First-principles data

At the r2SCAN meta-GGA level, HfTi2NbN4 [P2/m] (remark: doubtful: it includes the strain energy of another functional's geometry) shows a formation enthalpy of -1.77 eV/atom.
According to LAK, HfSi6C4Ge3 [R3m] (remark: doubtful: it includes the strain energy of another functional's geometry) has a formation enthalpy of 0.20 eV/atom.
According to PBE+rVV10L, Bi2SbS3 [P3m1] has a formation enthalpy of -0.31 eV/atom.
At the DFT (PBEsol) level, B-niobia [C2/c] (remark: doubtful: it includes the strain energy of another functional's geometry) shows a formation enthalpy of -2.73 eV/atom. In experiments on Nb2O5 (phase not stated), the formation enthalpy is -1900 kJ/mol, or -2.813 eV/atom (298 K).
According to SevenNet-0 (machine-learned potential), SiSn [Cm] has a formation enthalpy of 0.15 eV/atom.
According to SCAN, AuGaSe2 [R3m] (remark: doubtful: it includes the strain energy of another functional's geometry) has a formation enthalpy of -0.24 eV/atom.
According to DFT (PBE), MnZnTe2 [R3m] (remark: not the ground state; doubtful: it includes the strain energy of another functional's geometry) has a formation enthalpy of -0.25 eV/atom.
At the MACE-MPA-0 (machine-learned potential) level, Mg2GaAl3O8 [Cm] shows a formation enthalpy of -2.74 eV/atom.
According to PET-OMat-S (machine-learned potential), GaIn3PSb2As [Pm] has a formation enthalpy of -0.17 eV/atom.
At the r2SCAN meta-GGA level, MoSiAs [P4/nmm] shows a formation enthalpy of -0.25 eV/atom.
According to revPBE, Zn6Se5Te [P3m1] (remark: doubtful: it includes the strain energy of another functional's geometry) has a formation enthalpy of -0.61 eV/atom.
According to DFT (PBE), CdHg4Se5 [I-4m2] has a formation enthalpy of -0.29 eV/atom.
According to DFT (PBEsol), NaCdP [P63mc] has a formation enthalpy of -0.24 eV/atom.
At the DFT (PBEsol) level, ScAlO3 [Imma] shows a formation enthalpy of -3.30 eV/atom.
According to PET-OMat-S (machine-learned potential), RhCoPtAl3 [P4mm] has a formation enthalpy of -0.86 eV/atom.
According to DFT-LDA, HfZr4WN6 [Pm] (remark: doubtful: it includes the strain energy of another functional's geometry) has a formation enthalpy of -1.88 eV/atom.
According to DFT (PBE), CaBe3Co [Cmcm] has a formation enthalpy of 0.21 eV/atom.
According to MACE-MPA-0 (machine-learned potential), InAlO3 [C2/m] has a formation enthalpy of -2.32 eV/atom.
According to PBE+U, KCdNiF6 [Imma] has a formation enthalpy of -2.41 eV/atom.
At the DFT-LDA level, Pd3Ni4 [R3m] (spin-polarized, FM) (remark: doubtful: it includes the strain energy of another functional's geometry) shows a formation enthalpy of 0.10 eV/atom.
At the PET-MAD-S 1.6 (machine-learned potential) level, VAl5 [R-3c] shows a formation enthalpy of -0.16 eV/atom.
According to MACE-MPA-0+D3(BJ) (machine-learned potential), SrBaZr2O6 [P4/mmm] has a formation enthalpy of -3.45 eV/atom.
At the PET-MAD-S 1.6 (machine-learned potential) level, WMoSe4 [P-3m1] (remark: doubtful: it includes the strain energy of another functional's geometry) shows a formation enthalpy of -0.66 eV/atom.
According to PBE+U, Fe2CrSi2O8 [P-1] has a formation enthalpy of -2.49 eV/atom.